First-principles data

## *CH2CC + *O → *CHCC + *OH on Ru(0001)
harmonic transition-state theory on optB88-vdW//rev-vdW-DF2 results
remark: the same calculation in rev-vdW-DF2 missed its lab check on barriers
log₁₀(k1/s⁻¹), forward step, per site with θ = 1 for each adsorbed reactant, T = 200 °C: -4.2
log₁₀(k1/s⁻¹), forward step, per site with θ = 1 for each adsorbed reactant, T = 300 °C: -1.1
log₁₀(k1/s⁻¹), forward step, per site with θ = 1 for each adsorbed reactant, T = 400 °C: 1.0
log10 of the reverse rate constant in s⁻¹ at 300 °C, per site at unit coverages: 5.0

## MoO2Cl2* + SiH3* → MoO2Cl* + SiH3Cl* on Mo(111)
harmonic transition-state theory on r²SCAN+rVV10//rev-vdW-DF2 results
remark: the same calculation in rev-vdW-DF2 missed its lab check on barriers; only an estimate, as no saddle converged
log₁₀(k1/s⁻¹), forward step, per site with θ = 1 for each adsorbed reactant, T = 200 °C: -20.3
log₁₀(k1/s⁻¹), forward step, per site with θ = 1 for each adsorbed reactant, T = 300 °C: -14.2
log₁₀(k1/s⁻¹), forward step, per site with θ = 1 for each adsorbed reactant, T = 400 °C: -9.8
log10 of the reverse rate constant in s⁻¹ at 300 °C, per site at unit coverages: -1.0